{"compound": "Ba4HgPb2", "space_group": "R-3m", "system": "on the lattice of Sr4HgPb2", "method": "MS2", "calculated energy band gap [eV]": 0.00}
{"compound": "USSe", "space_group": "Pnma", "system": "+0.5% uniaxial deformation along [100]", "method": "hybrid DFT (HSE06)", "remark": "doubtful", "calculated energy band gap [eV]": 0.24}
{"compound": "C6Cl4O2", "space_group": "P2_1/c", "system": "(001)-plane biaxial strain: +1.5%, cell clamped out of plane", "method": "rVV10", "calculated energy band gap [eV]": 1.28}
{"compound": "C26H16O2", "space_group": "P2_1/c", "system": "biaxial ε_∥ = +3%, (010) plane", "method": "rev-vdW-DF2", "calculated energy band gap [eV]": 1.88}
{"compound": "SnHf2O", "space_group": "Fdd2", "method": "r2SCAN+SOC", "calculated energy band gap [eV]": 0.00}
{"compound": "HfPdCu", "space_group": "I4mm", "system": "-1% biaxial strain in the (110) plane", "method": "HISS", "calculated energy band gap [eV]": 0.00}
{"compound": "AgSb2Cl12", "space_group": "P-1", "method": "HSE06+D3(BJ)", "calculated energy band gap [eV]": 0.00}
{"compound": "ordered AgInSe1.25S0.75", "space_group": "P1", "system": "biaxial ε_∥ = +2%, (001) plane", "method": "GW (G₀W₀@r2SCAN)", "calculated energy band gap [eV]": 0.94}